Relaxed structures from a DFT study of the reaction Cl* + H* → HCl(g) (recombinative desorption) at neighbouring atoms of two dimers in one row (Ge-Cl and Ge-H) on otherwise H-covered Ge(001)-2×1, with one Ga atom as the first atom's partner in its dimer

They can include metastable forms and reference structures, such as a clean host or a free molecule. Learned potentials proposed many of the starting structures, and made any amorphous part.

A slab (ClGaGe111H46), relaxed in r2SCAN+rVV10 with the first 64 atoms held:
159
Lattice="16.001 0 0 0 16.001 0 0 0 25" pbc="T T F"
H 2 0.829 6
H 6 0.829 6
H 10.001 0.829 6
H 14.001 0.829 6
H 2 3.171 6
H 6 3.171 6
H 10.001 3.171 6
H 14.001 3.171 6
H 2 4.829 6
H 6 4.829 6
H 10.001 4.829 6
H 14.001 4.829 6
H 2 7.171 6
H 6 7.171 6
H 10.001 7.171 6
H 14.001 7.171 6
H 2 8.83 6
H 6 8.83 6
H 10.001 8.83 6
H 14.001 8.83 6
H 2 11.172 6
H 6 11.172 6
H 10.001 11.172 6
H 14.001 11.172 6
H 2 12.83 6
H 6 12.83 6
H 10.001 12.83 6
H 14.001 12.83 6
H 2 15.172 6
H 6 15.172 6
H 10.001 15.172 6
H 14.001 15.172 6
Ge 2 2 7
Ge 6 2 7
Ge 10.001 2 7
Ge 14.001 2 7
Ge 2 6 7
Ge 6 6 7
Ge 10.001 6 7
Ge 14.001 6 7
Ge 2 10.001 7
Ge 6 10.001 7
Ge 10.001 10.001 7
Ge 14.001 10.001 7
Ge 2 14.001 7
Ge 6 14.001 7
Ge 10.001 14.001 7
Ge 14.001 14.001 7
Ge 0 2 8.414
Ge 4 2 8.414
Ge 8.001 2 8.414
Ge 12.001 2 8.414
Ge 0 6 8.414
Ge 4 6 8.414
Ge 8.001 6 8.414
Ge 12.001 6 8.414
Ge 0 10.001 8.414
Ge 4 10.001 8.414
Ge 8.001 10.001 8.414
Ge 12.001 10.001 8.414
Ge 0 14.001 8.414
Ge 4 14.001 8.414
Ge 8.001 14.001 8.414
Ge 12.001 14.001 8.414
Ge 4.029 0 9.821
Ge 7.964 0 9.82
Ge 12.032 0 9.822
Ge 15.969 0 9.822
Ge 4.028 3.998 9.817
Ge 7.973 4.004 9.827
Ge 12.031 4.002 9.825
Ge 15.975 3.997 9.816
Ge 4.032 8 9.822
Ge 7.973 8.001 9.832
Ge 12.033 8 9.828
Ge 15.965 8.001 9.826
Ge 4.028 12.003 9.817
Ge 7.972 11.997 9.827
Ge 12.031 11.999 9.825
Ge 15.975 12.004 9.816
Ge 1.998 0 11.149
Ge 9.995 0 11.141
Ge 2.001 3.999 11.148
Ge 2 8 11.148
Ge 2.001 12.001 11.148
Ge 10.004 4.012 11.165
Ge 10.007 8 11.168
Ge 10.004 11.989 11.165
Ge 5.996 0 11.318
Ge 14.001 0 11.319
Ge 5.992 3.994 11.31
Ge 14.01 3.99 11.307
Ge 5.998 8.001 11.323
Ge 13.996 8 11.332
Ge 5.992 12.007 11.31
Ge 14.01 12.01 11.307
Ge 1.998 2 12.512
Ge 9.995 1.997 12.508
Ge 2.001 5.999 12.51
Ge 2.001 10.001 12.51
Ge 1.998 14 12.512
Ge 9.995 14.004 12.508
Ge 10.012 6.013 12.56
Ge 10.013 9.988 12.56
Ge 5.993 1.999 12.779
Ge 14.001 1.999 12.78
Ge 5.979 5.987 12.77
Ge 14.013 5.977 12.77
Ge 5.98 10.014 12.77
Ge 14.014 10.024 12.771
Ge 5.994 14.002 12.779
Ge 14.001 14.002 12.781
Ge 0.117 2 14.073
Ge 3.879 2 14.072
Ge 8.111 1.997 14.066
Ge 11.878 1.983 14.063
Ge 11.948 5.936 14.122
Ge 0.121 5.996 14.065
Ge 3.876 5.999 14.072
Ge 8.073 5.977 14.078
Ge 0.121 10.004 14.066
Ge 3.876 10.001 14.073
Ge 8.074 10.024 14.077
Ge 11.949 10.065 14.122
Ge 0.117 14 14.073
Ge 3.879 14 14.072
Ge 8.111 14.004 14.066
Ge 11.878 14.018 14.063
Ga 11.154 8.001 15.065
Ge 0.751 0 15.333
Ge 3.246 -0.001 15.333
Ge 8.746 0 15.33
Ge 11.241 0 15.331
Ge 0.753 4 15.333
Ge 3.247 3.999 15.335
Ge 8.737 3.989 15.342
Ge 11.231 3.954 15.341
Ge 0.749 8 15.323
Ge 3.246 8 15.334
Ge 8.671 8 15.318
Ge 0.753 12 15.333
Ge 3.247 12.001 15.335
Ge 8.738 12.012 15.342
Ge 11.232 12.047 15.341
H 0.215 -0.001 16.775
H 3.783 0 16.774
H 8.209 0 16.772
H 11.781 0 16.771
H 11.771 3.942 16.781
H 0.212 4.002 16.773
H 3.785 4 16.775
H 8.204 3.977 16.783
H 0.207 7.999 16.763
H 3.777 8 16.776
H 0.212 11.997 16.774
H 3.785 12.001 16.776
H 8.205 12.022 16.783
H 11.771 12.06 16.781
Cl 7.834 8 17.344

A slab (GaGe111H45), relaxed in r2SCAN+rVV10 with the first 64 atoms held:
157
Lattice="16.001 0 0 0 16.001 0 0 0 25" pbc="T T F"
H 2 0.829 6
H 6 0.829 6
H 10.001 0.829 6
H 14.001 0.829 6
H 2 3.171 6
H 6 3.171 6
H 10.001 3.171 6
H 14.001 3.171 6
H 2 4.829 6
H 6 4.829 6
H 10.001 4.829 6
H 14.001 4.829 6
H 2 7.171 6
H 6 7.171 6
H 10.001 7.171 6
H 14.001 7.171 6
H 2 8.83 6
H 6 8.83 6
H 10.001 8.83 6
H 14.001 8.83 6
H 2 11.172 6
H 6 11.172 6
H 10.001 11.172 6
H 14.001 11.172 6
H 2 12.83 6
H 6 12.83 6
H 10.001 12.83 6
H 14.001 12.83 6
H 2 15.172 6
H 6 15.172 6
H 10.001 15.172 6
H 14.001 15.172 6
Ge 2 2 7
Ge 6 2 7
Ge 10.001 2 7
Ge 14.001 2 7
Ge 2 6 7
Ge 6 6 7
Ge 10.001 6 7
Ge 14.001 6 7
Ge 2 10.001 7
Ge 6 10.001 7
Ge 10.001 10.001 7
Ge 14.001 10.001 7
Ge 2 14.001 7
Ge 6 14.001 7
Ge 10.001 14.001 7
Ge 14.001 14.001 7
Ge 0 2 8.414
Ge 4 2 8.414
Ge 8.001 2 8.414
Ge 12.001 2 8.414
Ge 0 6 8.414
Ge 4 6 8.414
Ge 8.001 6 8.414
Ge 12.001 6 8.414
Ge 0 10.001 8.414
Ge 4 10.001 8.414
Ge 8.001 10.001 8.414
Ge 12.001 10.001 8.414
Ge 0 14.001 8.414
Ge 4 14.001 8.414
Ge 8.001 14.001 8.414
Ge 12.001 14.001 8.414
Ge 4.034 0 9.823
Ge 7.964 0 9.822
Ge 12.031 -0.001 9.825
Ge 15.968 0.001 9.821
Ge 4.024 3.997 9.811
Ge 7.966 4.003 9.821
Ge 12.037 4.003 9.822
Ge 15.977 3.997 9.812
Ge 4.034 8.003 9.82
Ge 7.975 8.004 9.832
Ge 12.04 8.003 9.827
Ge 15.968 8.002 9.824
Ge 4.027 12.006 9.814
Ge 7.967 11.991 9.838
Ge 12.022 11.987 9.844
Ge 15.974 12.006 9.813
Ge 2 0 11.145
Ge 2 3.999 11.145
Ge 9.999 3.984 11.147
Ge 2.002 8.005 11.145
Ge 2 12.008 11.143
Ge 9.994 15.982 11.143
Ge 10.011 8.005 11.166
Ge 9.986 11.986 11.204
Ge 14.002 -0.002 11.319
Ge 5.986 3.989 11.299
Ge 14.017 3.988 11.301
Ge 6 8.016 11.321
Ge 14.002 8.01 11.333
Ge 5.982 12.027 11.312
Ge 14.015 12.023 11.307
Ge 6 15.994 11.324
Ge 1.999 2 12.508
Ge 9.995 1.985 12.504
Ge 2.003 6.001 12.503
Ge 10.037 6.002 12.522
Ge 2.004 10.008 12.503
Ge 2.001 14.004 12.511
Ge 9.983 14.001 12.54
Ge 10.047 9.94 12.641
Ge 5.965 5.99 12.741
Ge 5.996 2.002 12.773
Ge 14.002 2 12.777
Ge 14.03 5.978 12.756
Ge 5.982 10.032 12.767
Ge 14.029 10.04 12.767
Ge 6.033 14.009 12.804
Ge 13.99 14.008 12.79
Ge 8.059 5.985 14.036
Ge 0.118 2 14.069
Ge 3.882 1.999 14.066
Ge 8.111 1.998 14.061
Ge 11.88 1.984 14.058
Ge 11.962 5.938 14.09
Ge 0.128 5.999 14.062
Ge 3.877 6 14.064
Ge 0.131 10.015 14.062
Ge 3.879 10.015 14.062
Ge 8.133 13.918 14.13
Ge 0.116 14.004 14.067
Ge 3.893 14.005 14.06
Ge 11.873 14.01 14.082
Ge 8.021 10.246 14.152
Ge 12.011 10.168 14.178
Ge 8.762 8.108 14.968
Ga 11.256 8.053 14.976
Ge 0.755 0.001 15.329
Ge 11.229 0.008 15.325
Ge 0.756 4.001 15.327
Ge 3.25 3.999 15.326
Ge 8.754 4.007 15.313
Ge 11.246 3.97 15.324
Ge 0.755 8.007 15.314
Ge 3.253 8.008 15.315
Ge 0.76 12.009 15.331
Ge 3.254 12.013 15.329
Ge 3.25 15.999 15.327
Ge 8.731 15.989 15.314
Ge 11.14 12.093 15.402
Ge 8.59 12.075 15.775
H 0.22 0.004 16.772
H 3.786 0.005 16.769
H 8.219 0.037 16.765
H 11.774 0.026 16.764
H 0.219 4.007 16.769
H 3.789 4.006 16.767
H 8.208 4.035 16.751
H 11.77 3.975 16.77
H 0.225 8.004 16.759
H 3.785 8.005 16.759
H 0.22 12 16.771
H 3.797 12.003 16.767
H 11.871 12.097 16.762

A slab (GaGe111H47), relaxed in r2SCAN+rVV10 with the first 64 atoms held:
159
Lattice="16.001 0 0 0 16.001 0 0 0 25" pbc="T T F"
H 2 0.829 6
H 6 0.829 6
H 10.001 0.829 6
H 14.001 0.829 6
H 2 3.171 6
H 6 3.171 6
H 10.001 3.171 6
H 14.001 3.171 6
H 2 4.829 6
H 6 4.829 6
H 10.001 4.829 6
H 14.001 4.829 6
H 2 7.171 6
H 6 7.171 6
H 10.001 7.171 6
H 14.001 7.171 6
H 2 8.83 6
H 6 8.83 6
H 10.001 8.83 6
H 14.001 8.83 6
H 2 11.172 6
H 6 11.172 6
H 10.001 11.172 6
H 14.001 11.172 6
H 2 12.83 6
H 6 12.83 6
H 10.001 12.83 6
H 14.001 12.83 6
H 2 15.172 6
H 6 15.172 6
H 10.001 15.172 6
H 14.001 15.172 6
Ge 2 2 7
Ge 6 2 7
Ge 10.001 2 7
Ge 14.001 2 7
Ge 2 6 7
Ge 6 6 7
Ge 10.001 6 7
Ge 14.001 6 7
Ge 2 10.001 7
Ge 6 10.001 7
Ge 10.001 10.001 7
Ge 14.001 10.001 7
Ge 2 14.001 7
Ge 6 14.001 7
Ge 10.001 14.001 7
Ge 14.001 14.001 7
Ge 0 2 8.414
Ge 4 2 8.414
Ge 8.001 2 8.414
Ge 12.001 2 8.414
Ge 0 6 8.414
Ge 4 6 8.414
Ge 8.001 6 8.414
Ge 12.001 6 8.414
Ge 0 10.001 8.414
Ge 4 10.001 8.414
Ge 8.001 10.001 8.414
Ge 12.001 10.001 8.414
Ge 0 14.001 8.414
Ge 4 14.001 8.414
Ge 8.001 14.001 8.414
Ge 12.001 14.001 8.414
Ge 4.029 0 9.821
Ge 7.964 0 9.819
Ge 12.031 0 9.821
Ge 15.969 0 9.821
Ge 4.03 3.998 9.819
Ge 7.973 4.003 9.826
Ge 12.031 4.001 9.824
Ge 15.974 3.998 9.817
Ge 4.032 8 9.822
Ge 7.972 8.001 9.83
Ge 12.031 8 9.827
Ge 15.965 8.001 9.825
Ge 4.03 12.002 9.819
Ge 7.973 11.998 9.826
Ge 12.031 12 9.824
Ge 15.974 12.004 9.817
Ge 1.998 0 11.148
Ge 9.996 0 11.141
Ge 2.001 3.999 11.146
Ge 1.999 8 11.147
Ge 2.001 12.002 11.146
Ge 10.004 4.01 11.162
Ge 10.005 8 11.166
Ge 10.004 11.991 11.162
Ge 5.996 0 11.317
Ge 14.001 0 11.318
Ge 5.996 3.997 11.313
Ge 14.008 3.992 11.309
Ge 5.998 8 11.323
Ge 13.995 8.001 11.329
Ge 5.996 12.004 11.313
Ge 14.008 12.009 11.309
Ge 1.997 2 12.511
Ge 9.996 1.997 12.507
Ge 2 5.999 12.508
Ge 2 10.002 12.508
Ge 1.998 14.001 12.511
Ge 9.996 14.004 12.507
Ge 10.009 6.008 12.552
Ge 10.01 9.993 12.551
Ge 5.994 1.999 12.777
Ge 14 1.999 12.779
Ge 5.99 5.991 12.775
Ge 14.006 5.982 12.772
Ge 5.99 10.01 12.775
Ge 14.007 10.02 12.771
Ge 5.995 14.002 12.777
Ge 14 14.002 12.779
Ge 0.116 2 14.071
Ge 3.879 2 14.07
Ge 8.111 1.997 14.064
Ge 11.878 1.984 14.063
Ge 11.937 5.946 14.119
Ge 0.118 5.996 14.064
Ge 3.878 5.998 14.068
Ge 8.088 6.001 14.084
Ge 0.118 10.005 14.063
Ge 3.878 10.002 14.068
Ge 8.089 10 14.084
Ge 11.938 10.055 14.119
Ge 0.116 14.001 14.071
Ge 3.879 14.001 14.07
Ge 8.111 14.004 14.064
Ge 11.879 14.017 14.063
Ga 11.099 8.001 15.058
Ge 0.751 0 15.331
Ge 3.246 0 15.331
Ge 8.747 0 15.329
Ge 11.241 0 15.329
Ge 0.751 4 15.33
Ge 3.246 4 15.331
Ge 8.737 3.994 15.331
Ge 11.232 3.958 15.335
Ge 0.747 8.001 15.321
Ge 3.243 8 15.326
Ge 0.752 12.001 15.33
Ge 3.246 12.001 15.331
Ge 8.737 12.006 15.331
Ge 11.232 12.043 15.334
Ge 8.642 8 15.379
H 0.216 -0.001 16.774
H 3.782 0.001 16.773
H 8.209 -0.001 16.771
H 11.78 0.001 16.771
H 11.766 3.947 16.777
H 0.214 4.002 16.772
H 3.783 4.001 16.773
H 8.21 3.979 16.777
H 0.212 8 16.764
H 3.774 8.001 16.77
H 8.053 8 16.797
H 0.214 11.998 16.772
H 3.783 12.001 16.773
H 8.211 12.02 16.777
H 11.767 12.055 16.777

A slab (GaGe111H45), relaxed in r2SCAN+rVV10 with the first 64 atoms held:
157
Lattice="16.001 0 0 0 16.001 0 0 0 25" pbc="T T F"
H 2 0.829 6
H 6 0.829 6
H 10.001 0.829 6
H 14.001 0.829 6
H 2 3.171 6
H 6 3.171 6
H 10.001 3.171 6
H 14.001 3.171 6
H 2 4.829 6
H 6 4.829 6
H 10.001 4.829 6
H 14.001 4.829 6
H 2 7.171 6
H 6 7.171 6
H 10.001 7.171 6
H 14.001 7.171 6
H 2 8.83 6
H 6 8.83 6
H 10.001 8.83 6
H 14.001 8.83 6
H 2 11.172 6
H 6 11.172 6
H 10.001 11.172 6
H 14.001 11.172 6
H 2 12.83 6
H 6 12.83 6
H 10.001 12.83 6
H 14.001 12.83 6
H 2 15.172 6
H 6 15.172 6
H 10.001 15.172 6
H 14.001 15.172 6
Ge 2 2 7
Ge 6 2 7
Ge 10.001 2 7
Ge 14.001 2 7
Ge 2 6 7
Ge 6 6 7
Ge 10.001 6 7
Ge 14.001 6 7
Ge 2 10.001 7
Ge 6 10.001 7
Ge 10.001 10.001 7
Ge 14.001 10.001 7
Ge 2 14.001 7
Ge 6 14.001 7
Ge 10.001 14.001 7
Ge 14.001 14.001 7
Ge 0 2 8.414
Ge 4 2 8.414
Ge 8.001 2 8.414
Ge 12.001 2 8.414
Ge 0 6 8.414
Ge 4 6 8.414
Ge 8.001 6 8.414
Ge 12.001 6 8.414
Ge 0 10.001 8.414
Ge 4 10.001 8.414
Ge 8.001 10.001 8.414
Ge 12.001 10.001 8.414
Ge 0 14.001 8.414
Ge 4 14.001 8.414
Ge 8.001 14.001 8.414
Ge 12.001 14.001 8.414
Ge 4.024 0.001 9.815
Ge 7.961 0 9.816
Ge 15.973 0.001 9.818
Ge 4.036 3.999 9.823
Ge 7.972 4.002 9.826
Ge 12.032 4.001 9.826
Ge 15.972 3.999 9.82
Ge 4.028 7.998 9.819
Ge 7.964 8.004 9.836
Ge 12.019 8.01 9.842
Ge 15.962 7.999 9.824
Ge 4.033 11.999 9.819
Ge 7.973 11.997 9.824
Ge 12.048 11.998 9.819
Ge 15.977 12.001 9.818
Ge 12.038 15.999 9.82
Ge 1.999 0.002 11.149
Ge 9.995 0.024 11.133
Ge 2.002 4.001 11.145
Ge 1.997 7.995 11.144
Ge 2.005 11.997 11.147
Ge 10.014 11.992 11.145
Ge 10.002 4.023 11.156
Ge 9.982 8.003 11.197
Ge 5.989 0.01 11.305
Ge 14.01 0.007 11.314
Ge 6.003 4.006 11.322
Ge 14.006 4.002 11.315
Ge 5.986 7.978 11.322
Ge 13.997 7.992 11.329
Ge 6.002 11.986 11.315
Ge 14.015 11.996 11.317
Ge 2.001 2.002 12.51
Ge 10 2.012 12.507
Ge 2.002 5.998 12.512
Ge 2.003 9.995 12.506
Ge 2.004 14 12.507
Ge 10.038 14.005 12.479
Ge 10.001 6.002 12.569
Ge 10.054 10.039 12.594
Ge 5.973 14.002 12.745
Ge 5.998 1.999 12.776
Ge 14.005 2.003 12.778
Ge 6.029 5.988 12.805
Ge 13.986 5.988 12.79
Ge 5.992 9.986 12.774
Ge 14.012 9.999 12.78
Ge 14.028 14.005 12.764
Ge 8.093 14.021 14.015
Ge 11.917 14.029 14.048
Ge 0.12 2.002 14.071
Ge 3.883 2.003 14.069
Ge 8.115 1.999 14.063
Ge 11.885 2.002 14.061
Ge 0.114 5.997 14.063
Ge 3.891 5.997 14.062
Ge 11.916 5.995 14.146
Ge 8.122 6.08 14.142
Ge 8.049 9.753 14.149
Ge 0.126 9.995 14.064
Ge 3.881 9.988 14.065
Ge 0.13 13.999 14.072
Ge 3.881 14 14.07
Ge 11.975 9.948 14.177
Ge 8.845 11.899 14.931
Ga 10.859 7.974 15.115
Ge 0.757 0.001 15.33
Ge 3.252 0.002 15.329
Ge 11.268 0.003 15.318
Ge 0.755 4.002 15.33
Ge 3.25 4.003 15.33
Ge 8.73 4.008 15.324
Ge 11.228 3.976 15.331
Ge 0.754 7.994 15.326
Ge 3.249 7.99 15.329
Ge 0.762 11.994 15.325
Ge 3.257 11.992 15.323
Ge 11.321 12.016 15.279
Ge 8.777 15.992 15.314
Ge 8.44 7.931 15.815
H 8.217 15.941 16.746
H 11.764 3.937 16.773
H 0.218 3.998 16.772
H 3.786 3.998 16.771
H 8.223 3.951 16.777
H 0.216 8 16.768
H 3.786 7.999 16.77
H 0.23 11.997 16.769
H 3.792 11.998 16.766
H 11.622 12.087 16.785
H 0.222 15.996 16.773
H 3.789 15.998 16.771
H 11.789 15.988 16.765

A slab (GaGe111H45), relaxed in r2SCAN+rVV10 with the first 64 atoms held:
157
Lattice="16.001 0 0 0 16.001 0 0 0 25" pbc="T T F"
H 2 0.829 6
H 6 0.829 6
H 10.001 0.829 6
H 14.001 0.829 6
H 2 3.171 6
H 6 3.171 6
H 10.001 3.171 6
H 14.001 3.171 6
H 2 4.829 6
H 6 4.829 6
H 10.001 4.829 6
H 14.001 4.829 6
H 2 7.171 6
H 6 7.171 6
H 10.001 7.171 6
H 14.001 7.171 6
H 2 8.83 6
H 6 8.83 6
H 10.001 8.83 6
H 14.001 8.83 6
H 2 11.172 6
H 6 11.172 6
H 10.001 11.172 6
H 14.001 11.172 6
H 2 12.83 6
H 6 12.83 6
H 10.001 12.83 6
H 14.001 12.83 6
H 2 15.172 6
H 6 15.172 6
H 10.001 15.172 6
H 14.001 15.172 6
Ge 2 2 7
Ge 6 2 7
Ge 10.001 2 7
Ge 14.001 2 7
Ge 2 6 7
Ge 6 6 7
Ge 10.001 6 7
Ge 14.001 6 7
Ge 2 10.001 7
Ge 6 10.001 7
Ge 10.001 10.001 7
Ge 14.001 10.001 7
Ge 2 14.001 7
Ge 6 14.001 7
Ge 10.001 14.001 7
Ge 14.001 14.001 7
Ge 0 2 8.414
Ge 4 2 8.414
Ge 8.001 2 8.414
Ge 12.001 2 8.414
Ge 0 6 8.414
Ge 4 6 8.414
Ge 8.001 6 8.414
Ge 12.001 6 8.414
Ge 0 10.001 8.414
Ge 4 10.001 8.414
Ge 8.001 10.001 8.414
Ge 12.001 10.001 8.414
Ge 0 14.001 8.414
Ge 4 14.001 8.414
Ge 8.001 14.001 8.414
Ge 12.001 14.001 8.414
Ge 4.028 0 9.819
Ge 7.964 0 9.819
Ge 12.033 -0.001 9.821
Ge 15.97 0.001 9.82
Ge 4.029 3.998 9.817
Ge 7.97 4.003 9.823
Ge 12.033 4.002 9.823
Ge 15.974 3.998 9.816
Ge 4.032 8 9.821
Ge 7.974 8.003 9.835
Ge 12.029 8.002 9.832
Ge 15.965 8 9.825
Ge 4.031 12.002 9.818
Ge 7.973 11.997 9.829
Ge 12.033 11.997 9.828
Ge 15.974 12.004 9.816
Ge 1.998 0.001 11.147
Ge 9.995 0.003 11.139
Ge 2.001 3.999 11.146
Ge 2 8 11.145
Ge 2.002 12.002 11.145
Ge 10.001 4.007 11.154
Ge 10.002 8.003 11.183
Ge 10.001 11.99 11.17
Ge 5.995 0.002 11.313
Ge 14.004 0.003 11.317
Ge 5.995 3.996 11.31
Ge 14.011 3.992 11.307
Ge 5.997 7.998 11.322
Ge 13.999 7.999 11.331
Ge 5.996 12.005 11.314
Ge 14.013 12.011 11.31
Ge 1.998 2 12.51
Ge 9.997 1.999 12.502
Ge 2.001 5.999 12.507
Ge 2.003 10.002 12.505
Ge 1.999 14.001 12.509
Ge 10.006 14.002 12.508
Ge 10.017 6.004 12.553
Ge 10.045 9.997 12.587
Ge 5.995 1.999 12.774
Ge 14.002 2 12.78
Ge 5.991 5.989 12.773
Ge 14.009 5.979 12.772
Ge 5.985 10.009 12.774
Ge 14.021 10.02 12.771
Ge 5.994 14.005 12.774
Ge 14.006 14.007 12.777
Ge 0.118 2.001 14.071
Ge 3.881 2 14.068
Ge 8.113 1.997 14.057
Ge 11.878 1.989 14.059
Ge 11.943 5.944 14.121
Ge 0.121 5.996 14.063
Ge 3.88 5.997 14.065
Ge 8.084 6.004 14.086
Ge 0.127 10.005 14.063
Ge 3.878 10.002 14.066
Ge 8.067 9.992 14.106
Ge 0.12 14.002 14.07
Ge 3.881 14.003 14.067
Ge 8.106 14.002 14.063
Ge 11.89 14.025 14.063
Ge 11.982 10.063 14.154
Ga 11.098 8.006 15.038
Ge 0.754 0.001 15.331
Ge 3.249 0.001 15.33
Ge 8.746 0.001 15.32
Ge 11.24 0.005 15.326
Ge 0.755 4.001 15.33
Ge 3.249 4 15.33
Ge 8.732 3.993 15.324
Ge 11.226 3.959 15.336
Ge 0.751 8 15.321
Ge 3.247 7.999 15.324
Ge 0.757 12.002 15.329
Ge 3.251 12.002 15.328
Ge 8.726 12.007 15.347
Ge 11.244 12.055 15.338
Ge 8.64 7.995 15.399
H 0.218 -0.001 16.773
H 3.786 0.001 16.771
H 8.206 0.006 16.761
H 11.777 0.007 16.767
H 11.759 3.944 16.779
H 0.218 4.002 16.772
H 3.787 4.001 16.771
H 8.203 3.971 16.768
H 0.213 8.001 16.762
H 3.782 8.001 16.766
H 0.22 11.998 16.771
H 3.79 12.002 16.769
H 11.781 12.084 16.78
